DFT results

compound; symmetry; system; method; result
La2Ni4AuSb3; P-4m2; -; PBEsol; density of states N(E) averaged over approximately EF ± 0.4 eV 0.589 states/eV per atom
Li8Rh4Al3Ga; P-43m; -; PBEsol; "density of states N(E) averaged over approximately EF ± 0.4 eV 0.309 states/eV per atom; ΔH_mix relative to Li2RhGa (F-43m) and Li2RhAl (F-43m) -0.747 meV atom⁻¹"
B11 TiAg; P4/nmm; W substituting for Ag, 1 in 16; LDA; density of states N(E) averaged over approximately EF ± 0.4 eV 0.671 states/eV per atom
Sb4Se3; R-3m; -; rev-vdW-DF2; density of states N(E) averaged over approximately EF ± 0.4 eV 0.139 states/eV per atom
CaSc2Zr3N6; P-1; titanium dopant on a zirconium site (TiZr) (site 2 of 2), site fraction 1/9; LDA; density of states N(E) averaged over approximately EF ± 0.4 eV 0.216 states/eV per atom
Y4CuZn2Ga; R-3m; Hg substituting for Zn, 1 in 8; r2SCAN; density of states N(E) averaged over approximately EF ± 0.4 eV 0.724 states/eV per atom
Ti5Sn3; P6_3/mcm; yttrium dopant on a titanium site (YTi) (15-fold site), site fraction 1/20; SG4; density of states N(E) averaged over approximately EF ± 0.4 eV 0.929 states/eV per atom
WSi5C5N; P1; small pair separation; PBEsol; density of states N(E) averaged over approximately EF ± 0.4 eV 0.433 states/eV per atom
HfZrCGe; P-6m2; neutral vacancy on the zirconium sublattice (VZr), 32-atom simulation cell; PBEsol; density of states N(E) averaged over approximately EF ± 0.4 eV 0.303 states/eV per atom
GeSi8C3; Pmm2; neutral vacancy on the silicon sublattice (VSi) (site 1 of 5), 24-atom simulation cell; LDA; density of states N(E) averaged over approximately EF ± 0.4 eV 0.208 states/eV per atom
Ti5In3; P6_3/mcm; neutral interstitial nitrogen (N_i), 32-atom simulation cell; r2SCAN-L; density of states N(E) averaged over approximately EF ± 0.4 eV 1.120 states/eV per atom
Ta3AlC2 MAX phase; -; -; OFR2; density of states N(E) averaged over approximately EF ± 0.4 eV 0.193 states/eV per atom
Sn2Ge3; Cm; neutral germanium-on-tin antisite (GeSn) (site 1 of 4), 30-atom simulation cell; LDA; density of states N(E) averaged over approximately EF ± 0.4 eV 0.069 states/eV per atom
Ti3B4; C2/m; Sn substituting for Ti (7-fold site), 1 in 15; HSE06; density of states N(E) averaged over approximately EF ± 0.4 eV 0.218 states/eV per atom
BaGaP2O8; P-3; -; HSE06; density of states N(E) averaged over approximately EF ± 0.4 eV 0.492 states/eV per atom
TaNb8; I4/mmm; -; HSE06; density of states N(E) averaged over approximately EF ± 0.4 eV 1.183 states/eV per atom